Calculated properties

gas-phase ligand exchange Cu(P(CH3)3)(acac) + AlCl3 → Cu(P(CH3)3)Cl + Al(acac)Cl2, acac: acetylacetonate / transition-state theory with Eckart tunneling on PBE0-D3(BJ)//ωB97X-D3(BJ) (remark: not checked against measurements; in ωB97M-V at 300 °C it's limited by collisions, so only an upper bound; a lower saddle may exist; overstated, as the saddle lies below the reactants) / common logarithm of the high-pressure limiting rate coefficient in cm³ molecule⁻¹ s⁻¹ at 100 °C: -9.6 / common logarithm of the high-pressure limiting rate coefficient in cm³ molecule⁻¹ s⁻¹ at 200 °C: -9.6 / common logarithm of the high-pressure limiting rate coefficient in cm³ molecule⁻¹ s⁻¹ at 300 °C: -9.5 / common logarithm of the high-pressure limiting rate coefficient in cm³ molecule⁻¹ s⁻¹ at 400 °C: -9.5
monoclinic hafnium(IV) oxide, complex of Lu incorporated on the Hf sublattice and an O-site vacancy (LuHf–VO), charge 0, spin 1/2, on the O site with 3 Hf at a mean 2.08 Å, about C1 symmetry, nucleus: O with 2 Hf at 2.02 to 2.04 Å and 1 Lu at 2.21 Å, 3.67 Å from the atom with the most spin / DFT-HSE06 / a_iso(¹⁷O): -8.41 MHz / axial component of the ¹⁷O hyperfine tensor, (A∥ − A_iso)/2: -2.14 MHz / nuclear quadrupole coupling constant of ¹⁷O: 1.19 MHz / asymmetry parameter of the electric-field-gradient (EFG) tensor: 0.42 / N↑ − N↓ in the atom's Voronoi cell: 0.031 electrons / integrated s spin density inside the atomic PAW sphere: 0.001 electrons
NH2/NH-terminated β-Si3N4(0001) (6.0 NH2/nm², 6.0 NH/nm²), etch step (*N)2(*NH)ZrF + HF(g) → (*N)2ZrF2···*NH2 (HF adding across the Zr-N back bond (to *NH); Zr in place of the reacting Si atom; the site also has a dative bond to *NH), 1.50 nm² cell / r²SCAN+rVV10 / ZPE correction to the activation energy from the adsorbed state: 0.02 eV / ZPE correction to ETS (referenced to the separated reactants): 0.06 eV / change in zero-point energy upon adsorption, before reaction: 0.04 eV / change in zero-point energy from the separated reactants to the product: 0.16 eV
Ga vacancy near the interface between SiO2 and GaN(1-100), 6.3 Å into the GaN from interface 1, at a site bonded to 4 N / DFT-HSE06 (remark: one site in one model; the defect moves or rebonds away from this site) / net spin magnetic moment in charge state +4: 1 μB / minimum nitrogen–nitrogen separation across the vacancy in the +4 charge state: 1.41 Å / largest local magnetic moment by Hirshfeld analysis, on N, charge state +4: 0.41 μB